Calculated properties

Formula; Space group; System; Functional; Remark; Result
wurtzite gallium nitride; P6₃mc, no. 186; nearest-neighbor As_N–F_N pair, total magnetic moment 1 μB for q = +1 and 0 μB for q = 0; HSE; one charge is never the lowest (negative U); "total mass-weighted distortion ΔQ (+1/0) 3.15 amu^½ Å; maximum ionic displacement between the +1 and 0 charge states 0.30 angstrom"
a-InGaZnO (In:Ga:Zn = 5:1:6); -; "Zn atom (bonded to 4 O; 3.31 Å from the defect) at an O vacancy holding two H (charge 0; as two H on metals; the missing O was bonded to 4 Zn; nearest metals Zn at 1.9 Å, Zn at 1.9 Å, Zn at 1.9 Å, Zn at 2.2 Å and Ga at 3.5 Å)"; LAK on r2SCAN geometries; "such values missed their lab check; a learned potential made the glass"; ⁶⁷Zn quadrupolar coupling constant C_Q 20.9 MHz
cubic yttrium oxide; -; Cu_Y, charge +2, spin 1, on the Y site with 6 O at a mean 2.28 Å, about C1 symmetry, nucleus: O with 4 Y at 2.24 to 2.33 Å, 2.8 Å from the atom with the most spin; HSE; a lower, rearranged state exists; "¹⁷O A_iso -2.11 MHz; electron–nuclear dipolar coupling constant T for ¹⁷O (A∥ = A_iso + 2T) -3.30 MHz; ¹⁷O NQCC -0.89 MHz; asymmetry of the EFG tensor 0.63; spin-up minus spin-down electron count in the atom's Voronoi cell 0.036 electrons; s-projected spin magnetization within the atom's PAW sphere 0.001 electrons"
atomic O on O-precovered Mo(321) (7.8 O/nm²); -; slab cell with a surface area of 1.67 nm²; rev-vdW-DF2; the layer rearranges into a higher form than its reference, and a lower one may exist; "net atoms-in-molecules (AIM) charge of the adsorbate -1.07 e; change in work function due to adsorption 0.04 eV; maximum harmonic vibrational wavenumber of the adsorbate 548 1/cm"
1L-ZrS₂ on polar 1L-CuBiP₂S₆; -; √3×√3 on 1×1, rotated 30°, polar layer strained to match, dipole switched from pointing away from ZrS₂ to pointing toward it; rev-vdW-DF2; not checked against measurements; "ΔE -1.16 meV/Å²; variation of the out-of-plane electrostatic potential step Δφ (upper vacuum minus lower vacuum) 0.613 V; variation of the valence band offset (VBO), taken as the edge of ZrS₂ minus that of the polar layer -0.313 eV; shift in mean atomic-site electrostatic potential of ZrS₂ with respect to that of the polar layer 0.350 V"
hexagonal tantalum disilicide (TaSi₂); P6₂22, no. 180; bound C–vacancy pair, with the vacancy on the Si site,, C coordinated by 5 Si and 5 Ta, vacancy formation energy included, C referenced to diamond and removed Si to elemental Si; r²SCAN; not checked against measurements; solution energy without ZPE correction 3.41 eV
low-cristobalite SiO₂(101) with 4.9 F per nm²; -; ligand transfer F* + BI3 → I* + BFI2, which hands I to a top Si atom (originally bonded to 3 O and 1 F), 1.63 nm² slab cell; r2SCAN+rVV10; -; "r(I-Si) at the TS, bond formed 2.72 angstrom; r(B-F) at the TS, bond formed 1.51 angstrom; interatomic B-I distance in the activated complex (bond cleaved by the reaction) 2.35 angstrom; interatomic F-Si distance in the activated complex (bond cleaved by the reaction) 1.90 angstrom; ν_imag of the transition state (lower bound) 83 1/cm"
h-BN; P63/mmc; vacancy of B, at the measured lattice, charge 0, spin 1/2, about C2v symmetry, nucleus: B with 3 N at 1.41 to 1.46 Å, 2.96 Å from the atom with the most spin, mean of 2 alike; HSE; may be spin-contaminated; "nuclear quadrupole coupling constant of ¹¹B 3.47 MHz; asymmetry of the EFG tensor 0.21; spin-up minus spin-down electron count in the atom's Voronoi cell -0.006 electrons; s-projected spin magnetization within the atom's PAW sphere 0.001 electrons; p-projected spin magnetization within the atom's PAW sphere 0.002 electrons"
Ni(CH2CHCH2)(CH2CHCH) adsorbed on Al-terminated NiAl(100); -; -; r2SCAN+rVV10//rev-vdW-DF2; the same calculation in rev-vdW-DF2 missed its lab check; E_form (ref. Ni(s), CH₄(g), H₂(g)) 3.88 eV
Ge(100)-(2×1), with one H on each dimer atom, after replacing 1.6 H per nm² by F; -; 1.28 nm² cell; r2SCAN+rVV10; from a provisional projection; "mean F-Ge ICOHP for added F bonded to 1 Ge -6.69 eV; ICOBI-derived mean bond order of F–Ge bonds formed by added F having 1 Ge in the first coordination shell 0.66"
A-type lanthanum oxide; -; nearest-neighbor Si_La–Zr_La pair, charge +2, atom: Si with 4 O at 1.63 to 1.68 Å, part of the defect; r2SCAN ΔSCF; "such values missed their lab check; the frozen core may make Si's shifts 10 to 20% too large"; "ΔEB(Si 2p) relative to Si_La (q = +1) 0.04 eV; initial-state Si 2p binding-energy shift with respect to the Si_La defect with charge +1 0.04 eV; core-hole screening contribution to the Si 2p binding-energy shift with respect to substitutional Si_La with charge +1 0.00 eV"
CHCCHCCF₂* → CCCHCCF₂* + H* on Al/Cu-terminated θ-CuAl₂(101); -; -; harmonic transition-state theory on optB88-vdW//rev-vdW-DF2; "the same calculation in rev-vdW-DF2 missed its lab check on barriers; the surface itself rearranges"; "log10(kf/s⁻¹) at 200 °C -0.2; log10(kf/s⁻¹) at 300 °C 2.2; log10(kf/s⁻¹) at 400 °C 4.0; 300 °C reverse rate constant per site at unit coverages, log10(k/s⁻¹) 3.1; common logarithm of the reaction probability per molecule striking the surface from the gas at 300 °C 0.0"
interstitial O near the interface of monoclinic HfO2(001) on amorphous SiO2; -; 2.1 Å into the monoclinic HfO2 from interface 1, bonded to 1 O at charge +2, bonded to 1 Hf + 2 Si at charge -2, Fermi level at the VBM of monoclinic HfO2, against O2 molecules; r²SCAN; "one site in one model; its depth differs with its charge; not checked against measurements"; formation energy, charge state +1 0.19 eV
restructured clean monoclinic HfO₂(001) slab; -; recoil ejection of O from the surface, O bonded to 3 Hf atoms of the slab and 1.59 Å lower than the highest atom, initial velocity along the outward normal, 1.06 nm² supercell, T = 0 K; r²SCAN; not checked against measurements; single-point removal energy of neutral O with no geometry optimization 9.86 eV
gas-phase formation of Pt(NH₂NH)(CH₃)(CO)₂ and CH₄ from Pt(CH₃)₂(CO)₂ and N₂H₄ by protonolysis; -; -; ωB97X-D3(BJ); -; "activation entropy at 298 K and 1 bar relative to the separated reactants on the singlet surface -165.4 J/(mol K); ZPE correction to the singlet barrier height measured from the isolated reactants -11.4 kJ/mol"
monoclinic gallium oxide; -; nearest-neighbor In_Ga–Oᵢ pair, charge -1, spin 1/2, on the Ga site with 6 O at a mean 2.00 Å, about C1 symmetry, nucleus: Ga with 6 O at 1.92 to 2.13 Å, 2.68 Å from the atom with the most spin; r2SCAN on HSE06 geometries; "this charge is never the stable one; the isotropic part lacks core polarization; in a test radical the isotropic part was over 25% off the all-electron value"; "isotropic hf interaction constant a of ⁶⁹Ga -20.4 MHz; dipolar hyperfine coupling T(⁶⁹Ga) (A∥ = A_iso + 2T) -0.54 MHz"
reaction Rh(C2H4)2(acac)* → Rh(C2H4)2* + acac* on Rh(211) precovered with 4.5 Si per nm²; -; 1.78 nm² cell, acac: acetylacetonate; optB88-vdW//rev-vdW-DF2; the same calculation in rev-vdW-DF2 missed its lab check on clean surfaces' barriers; "Ea from the adsorbed reactant 0.50 eV; transition-state energy referenced to the vapor-phase reactant -2.40 eV"
Si monovacancy in the vicinity of the Si₀.₇₅Ge₀.₂₅(110)/SiO₂ interface with Si₀.₇₅Ge₀.₂₅ biaxially strained to the Si lattice parameter; -; 0.8 Å into Si₀.₇₅Ge₀.₂₅ from interface 2, site bonded to 1 O + 3 Si, EF at the Si₀.₇₅Ge₀.₂₅ VBM, against Si; HSE; "one site in one model; includes a wider rearrangement of the stack; its rebonding leaves an atom further out short of a bond; not converged with the cell's size; not checked against measurements"; formation energy, charge state +2 3.65 eV
single Co adatom on the Al_0.75In_0.25 top layer of Al(111); -; -; r2SCAN+rVV10; "the adatom is metastable, as it's lower once it enters or rearranges the surface; functionals disagree on its spin; the added element's arrangement is assumed"; ΔE for adatom–surface atom exchange -0.868 eV
short-circuited IrAl(001)/Zn₀.₆₇Mg₀.₃₃O(0001)/IrAl(001) capacitor with a wurtzite film and Ir-terminated electrodes; -; N = 8 cation planes, zigzag-chain ordering of the minority cation, IrAl (CsCl type) strained to the film, sharp interfaces, monodomain, planes counted along P; r2SCAN+rVV10; "not checked against measurements; the electrode is strained by up to 6.2%"; "out-of-plane component of the cation–anion relative polar displacement for cation layer 1 0.55 angstrom; out-of-plane component of the cation–anion relative polar displacement for cation layer 2 0.62 angstrom; out-of-plane component of the cation–anion relative polar displacement for cation layer 3 0.62 angstrom; out-of-plane component of the cation–anion relative polar displacement for cation layer 4 0.62 angstrom; out-of-plane component of the cation–anion relative polar displacement for cation layer 5 0.62 angstrom; out-of-plane component of the cation–anion relative polar displacement for cation layer 6 0.62 angstrom"
3C-SiC (space group F-43m) doped with 1.5×10²¹ cm⁻³ V occupying 3.12% of the Si sites; -; neutral dopants in a periodic supercell, lattice constants fixed at the undoped r2SCAN values, -42m site symmetry, without SOC; HSE06 on r2SCAN geometries; "not checked against measurements; another form is close in energy, and other methods may prefer it; one dopant per cell can't show mixed charge states"; number of free carriers per dopant atom in the host bands 0.00
the reaction C2H5* → C2H4* + H* on Si/Ti-terminated C54-TiSi2(131) (axes a < b < c); -; -; harmonic transition-state theory on rev-vdW-DF2; this method missed its lab check on barriers; "log10(kf/s⁻¹) at 200 °C 8.0; log10(kf/s⁻¹) at 300 °C 9.0; log10(kf/s⁻¹) at 400 °C 9.7; 300 °C reverse rate constant per site at unit coverages, log10(k/s⁻¹) 9.7"
dissociation of adsorbed SiH₃CH₃ into adsorbed CH₃ and SiH₃ on mixed Co/Si-terminated CoSi(100) precovered with 20.5 cobalt atoms per nm²; -; slab cell with a surface area of 1.17 nm²; harmonic transition-state theory on RPBE//rev-vdW-DF2; "the path may rise further; only an estimate, as no saddle converged; further bonds break past the saddle"; common logarithm of the reaction probability per molecule striking the surface from the gas at 300 °C 0.0
gaseous LuS; -; name: lutetium monosulfide; binary-encounter-Bethe (BEB) theory on G0W0 levels//ωB97X-D3(BJ); not checked against measurements; "Maxwellian-averaged ionization rate coefficient at an electron temperature of 2 eV 1.5e-15 m³/s; Maxwellian-averaged ionization rate coefficient at an electron temperature of 3 eV 7.6e-15 m³/s; Maxwellian-averaged ionization rate coefficient at an electron temperature of 5 eV 3.2e-14 m³/s; Maxwellian-averaged ionization rate coefficient at an electron temperature of 10 eV 1.1e-13 m³/s"
O₃* on O-precovered Ru(10-15), 8.9 O nm⁻²; -; slab cell with a surface area of 1.35 nm²; RPBE//rev-vdW-DF2; "the same calculation in rev-vdW-DF2 missed its lab check on clean surfaces; an adsorbed state may be short-lived; it may split as it lands; the search may have missed a lower arrangement of the layer"; "chemisorption or physisorption energy (negative if bound) -1.67 eV; weakening of adsorption relative to the clean surface (positive if weaker) 1.66 eV"
the reaction Si3H8* → SiH3SiH2SiH2* + H* on Si-terminated tetragonal WSi2(112) precovered with 14.5 Si per nm²; -; 1.24 nm² cell; harmonic transition-state theory on optB88-vdW//rev-vdW-DF2; "the same calculation in rev-vdW-DF2 missed its lab check on clean surfaces' barriers; the surface itself rearranges; the layer rearranges into a lower form than its reference; an adsorbed state may be short-lived; the barrier may be far too high, as the path may not begin at the reactant's lowest pose; the search may have missed a lower arrangement of the layer"; "log10(kf/s⁻¹) at 200 °C 4.5; log10(kf/s⁻¹) at 300 °C 5.7; log10(kf/s⁻¹) at 400 °C 6.6"
a-In-Zn-O (cation ratio In:Zn = 2:1); -; "O atom (neighbours In at 2.04 Å (which has 4 O), In at 2.11 Å (6 O), In at 2.20 Å (5 O); 2.5 Å from the defect) at interstitial H (charge -1; as H on metal; nearest metals In at 1.8 Å, In at 1.8 Å, In at 3.2 Å, In at 3.5 Å and In at 3.6 Å)"; LAK on r2SCAN geometries; "such values missed their lab check; a learned potential made the glass; usually not the lowest form at this charge; includes a lasting rearrangement of the glass"; "electric quadrupole coupling constant C_Q of the O-17 nucleus 5.18 MHz; asymmetry ηQ of the quadrupole coupling tensor 0.76"
the aqueous cleavage of the B-O bond of B(OH)F-OSi(OH)3 (a cluster model of borosilicate glass) by OH⁻ with N(CH3)4⁺; -; 3 further explicit waters, etchant at 1 mol/L, its parts already together, associative path; r2SCAN-D4/SMD//B3LYP-D4; "this method missed its lab check; the change with temperature is unreliable"; log10 k (Eyring, per bond, k in s⁻¹, 80 °C, 1 M preassociated etchant) 5.1
fluorine-terminated rutile SnO₂(110) at 9.3 F nm⁻²; -; ligand transfer F* + Sn(acac)2 → acac* + SnF(acac), which hands acac to a top Sn atom (originally bonded to 5 O and 1 F), 1.29 nm² slab cell; HSE06-D3(BJ)//r2SCAN+rVV10; "not checked against measurements; sensitive to the slab's thickness"; "net reaction energy including product desorption, relative to the separated reactants -0.18 eV; ΔE_rxn (separated reactants → adsorbed products, before desorption) -1.32 eV; desorption energy (E_des) of the gas-phase product 1.14 eV"
zincblende aluminum arsenide; -; Geᵢ migration, path: the lowest for long-range travel, charge +2; HSE; not checked against measurements; "migration energy ΔEm 1.66 eV; pressure derivative of the migration barrier, dE_m/dP 7.6 Å3; strain derivative of the migration barrier for biaxial strain in the (001) plane (tensile positive) -38 meV/%; minimum strain derivative of the migration barrier over orientations, uniaxial stress along [110] (tensile strain positive) -55 meV/%; max. dE_m/dε over orientations (uniaxial stress ∥ [110], tensile ε > 0) 18 meV/%"
bare tetragonal SrTiO3(001), TiO2-ended; -; ordered monolayer of the thiol C10H5F17S (R-SH → RS* + H*, R = 1H,1H,2H,2H-perfluorodecyl, H* on a surface anion), coverage 1.65 molecules nm⁻², 1 per surface cell; optB88-vdW on rev-vdW-DF2 geometries; "this kind of calculation missed its lab check; such changes were mostly too negative"; coating-induced work function change Δφ from the vacuum level shift under flat-band conditions 0.22 eV
amorphous InGaZnO4 with 6.9 OH per nm²; -; "band of the Ga-O stretch of O bonded to Ga and Si (mixed with the Si-O stretch of O bonded to Ga and Si; 2 modes per cell) at the reacting site after the step O-H* + O-SiH3* → (O)2SiH2* + H2 (earlier: SiH3(NiPr2) binds at O-H and loses NiPr2 as HNiPr2), 1.2 nm² cell"; GGA-PBEsol; "not checked against measurements; one small patch, and a learned potential made the glass; the product may have lower forms"; IIR per cell (E ⊥ surface) 16 km/mol